crystal	space group	system	functional	remark	average volume per atom [Å³ per atom]
MnCdSe2	#164	3 + 3 superlattice	MACE-MPA-0 (machine-learned potential)	not the ground state	22.2